First-principles data

Within HSE06 hybrid DFT, GaB4As5 [Cm] is found to have a computed direct gap E_g,dir of 1.507 eV.